First-principles data

When a neutral Se atom on Ge's site in Cl-terminated Ge(001)-(2×1) (1.28 nm² supercell) is calculated with rev-vdW-DF2//r2SCAN+rVV10 (remark: r2SCAN+rVV10 missed its lab check), the ΔE_seg (L9 → L2), <0 favourable is -0.39 eV, the segregation energy from the ninth to the third atomic layer (between the dimer rows), negative if favourable is -0.15 eV, the segregation energy from layer 9 to layer 4 (between dimer rows), negative if favorable is -0.19 eV, the E_seg(9→4), site below a dimer row, negative = favourable is -0.01 eV, the energy change on moving the atom from the ninth to the sixth layer is -0.03 eV and the E_seg (layer 9 → layer 1), with that site's Cl released as ½ Cl2(g), negative if favorable is 0.14 eV.

We ran rev-vdW-DF2//r2SCAN+rVV10 on a neutral N atom on Si's site in H-covered Si(001)-2×1, strained by +1.5% in its plane (2.44 nm² supercell) (remark: r2SCAN+rVV10 missed its lab check; includes a rearrangement of the surface; the dopant has lost some of that site's bonds) and found that its ΔE_seg (L9 → L2), <0 favourable is -0.89 eV.